{"formula": "V2CN", "sg": "P4/mmm", "case": "(110) surface, 6.2 Å film", "xc": "DFT-LDA", "vacuum work function [eV]": 4.42}
{"formula": "MnZnS2", "case": "(110) film, about 7 Å thick ({100} on the underlying cubic axes)", "xc": "DFT-LDA", "vacuum work function [eV]": 4.47}
{"formula": "(001) Rh3Te4 surface", "sg": "C2/m", "case": "5.9 Å thin film", "xc": "DFT (PBEsol)", "vacuum work function [eV]": 4.84}
{"formula": "PtPdGe2", "sg": "Pmc21", "case": "(010) surface, 18.5 Å film", "xc": "AM05", "vacuum work function [eV]": 4.57}